First-principles data

Formula  Space group  System  Method  Result  experimental value
EuCuGe₃  I4mm, No. 107  -  DFT-r2SCAN  lowest zone-centre optic mode frequency (negative when imaginary) 80.71 cm^-1  -
TaRh₂  Cmmm, No. 65  under biaxial strain of -0.8% in the (001) plane  PET-OMAD-S (machine-learned potential)  lowest zone-centre optic mode frequency (negative when imaginary) 89.30 cm^-1  -
HfZrB₄  P6/mmm, No. 191  -  DFT-PBEsol  lowest zone-centre optic mode frequency (negative when imaginary) 186.6 cm^-1; ab-plane electron-phonon resistivity at 300 K 4.478 μΩ-cm; dimensionless electron–phonon coupling λ_el-ph 0.118; electron mean free path (EMFP) at 300 K 49.28 nm  -
KBe₂BO₃F₂  R32, No. 155  under biaxial strain of -2.25% in the (101̄0) plane  DFT-r2SCAN  lowest zone-centre optic mode frequency (negative when imaginary) 74.26 cm^-1; ε_∞ (isotropic average) 2.178; mean long-wavelength refractive index 1.476  unstrained KBe2BO3F2 (R32): refractive index = 1.41 (at 400 nm, along c)
LiLuZn  P6̄2m, No. 189  -  DFT-r2SCAN  lowest zone-centre optic mode frequency (negative when imaginary) 83.16 cm^-1  -
Li₄OBrI  I4mm, No. 107  -  MACE-MPA-0 (machine-learned potential)  lowest zone-centre optic mode frequency (negative when imaginary) 60.48 cm^-1  -
Ag₃HfF₇  Cm, No. 8  -  DFT-PBEsol  lowest zone-centre optic mode frequency (negative when imaginary) 31.90 cm^-1; ε_∞ (isotropic average) 3.243; mean long-wavelength refractive index 1.801  -
KNaLiVSe4  I-4  -  DFT-PBEsol  lowest zone-centre optic mode frequency (negative when imaginary) 44.54 cm^-1  -
SrCuNiZn₂  Cmcm, No. 63  -  DFT-r2SCAN  lowest zone-centre optic mode frequency (negative when imaginary) 49.01 cm^-1  -
HgZn₂Te₃  P3m1, No. 156  -  DFT-PBEsol  lowest zone-centre optic mode frequency (negative when imaginary) 23.35 cm^-1  -
TiRu₂Sn  Fm3̄m, No. 225  using the ZrRu₂Sn cell parameters  optPBE-vdW  lowest zone-centre optic mode frequency (negative when imaginary) 156.6 cm^-1  -
Y₆WO₁₂  R3̄, No. 148  ε = +2.4% along [0001], all other strain components zero  PET-MAD-S 1.6 (machine-learned potential)  lowest zone-centre optic mode frequency (negative when imaginary) 108.2 cm^-1  -
Fr2CuAgO4  Amm2  +1% uniaxial strain along [100]  DFT-r2SCAN  lowest zone-centre optic mode frequency (negative when imaginary) 42.32 cm^-1  -
PtTe  P6₃/mmc, No. 194  -  DFT-r2SCAN  lowest zone-centre optic mode frequency (negative when imaginary) 33.88 cm^-1  -
CaAg₂  Imma, No. 74  under biaxial strain of +1.5% in the (010) plane  DFT-r2SCAN  lowest zone-centre optic mode frequency (negative when imaginary) 58.15 cm^-1  -
Al2NP  R3m  -  DFT (LDA)  lowest zone-centre optic mode frequency (negative when imaginary) 151.5 cm^-1  -
PtNi3Si2  P4mm  -  DFT-PBEsol  lowest zone-centre optic mode frequency (negative when imaginary) 103.2 cm^-1; ab-plane electron-phonon resistivity at 300 K 15.89 μΩ-cm; ρ_c (phonon-limited, 300 K) 21.86 μΩ-cm; dimensionless electron–phonon coupling λ_el-ph 0.168; electron mean free path (EMFP) at 300 K 15.52 nm  -
GaAl₃N₃As  P3m1, No. 156  under biaxial strain of -1.6% in the (0001) plane  PET-OMAD-S (machine-learned potential)  lowest zone-centre optic mode frequency (negative when imaginary) 81.85 cm^-1  -
SrCaSe₄  P2/c, No. 13  -  HSEsol  lowest zone-centre optic mode frequency (negative when imaginary) 27.62 cm^-1  -
Sc₂CF₂  R3̄m, No. 166  +2.25% biaxial strain in (0001), no Poisson relaxation  HSE06+D3  lowest zone-centre optic mode frequency (negative when imaginary) 169.7 cm^-1  -
zircon-type BiVO₄  -  ε = +1.6% along [100], all other strain components zero  DFT-HSE06  lowest zone-centre optic mode frequency (negative when imaginary) -34.08 cm^-1  -
B₂AsN  P4̄m2, No. 115  external pressure of 4 GPa  GFN1-xTB (tight binding)  lowest zone-centre optic mode frequency (negative when imaginary) 312.7 cm^-1  -
Tl3TeCl  C2/m  -  rVV10  lowest zone-centre optic mode frequency (negative when imaginary) 14.59 cm^-1  -
HfTaF6  Fm-3m  -  MACE-MPA-0 (machine-learned potential)  lowest zone-centre optic mode frequency (negative when imaginary) -99.66 cm^-1  -
AlVO4  F-43m  +2% biaxial strain in the (001) plane, other dimensions held  DFT-HSE06  lowest zone-centre optic mode frequency (negative when imaginary) 112.0 cm^-1  -
In₄SeS₃  Cm, No. 8  under biaxial strain of -1% in the (100) plane  r2SCAN+D3(BJ)  lowest zone-centre optic mode frequency (negative when imaginary) 45.72 cm^-1  -
B₂BrI₅  Pm, No. 6  -  r2SCAN+D3(BJ)  lowest zone-centre optic mode frequency (negative when imaginary) 25.92 cm^-1  -
Zr₃SnO  Pm3̄m, No. 221  -  DFT-PBEsol  lowest zone-centre optic mode frequency (negative when imaginary) 122.2 cm^-1  -
Ti3W5  Im-3m  -  DFT-PBEsol  lowest zone-centre optic mode frequency (negative when imaginary) 115.8 cm^-1; dimensionless electron–phonon coupling λ_el-ph 0.807; electron mean free path (EMFP) at 300 K 3.540 nm  -
D03 Fe₃Si  -  ε = -3.6% along [110], all other strain components zero  DFT-r2SCAN  lowest zone-centre optic mode frequency (negative when imaginary) 255.0 cm^-1  -
Bi₄Te₄SeS  P2/m, No. 10  -  r2SCAN+D3(BJ)  lowest zone-centre optic mode frequency (negative when imaginary) 35.65 cm^-1  -
CsK3AuCl3  Pm-3m  +1.5% biaxial strain in the (111) plane  DFT-PBEsol  lowest zone-centre optic mode frequency (negative when imaginary) 22.51 cm^-1; ε_∞ (isotropic average) 2.722; mean long-wavelength refractive index 1.650; linear birefringence (e-ray index minus o-ray index) -0.003  -